DFT results

Crystal, Symmetry, Theory, Remark, ΔE_mix vs. R-3c LaAlO3 and R-3c YAlO3 [meV atom⁻¹]
LaYAl2O6, "R32, no. 155", GGA-PBEsol, doubtful: the cell and its end members may not have kept one structure, 15.29